Al3 In1 Nb12 (space group Pmmm) by r2SCAN -> wavelength (dip in reflectance) 480 nm, reflectance (dip in reflectance) 53 %